Calculated properties

Task: estimate the GGA-PBE result for CrN (I4/mmm) (+1% biaxial strain in the (001) plane) (remark: doubtful).
Answer: electronic density of states near the Fermi level (within about 0.4 eV) 0.530 states/eV per atom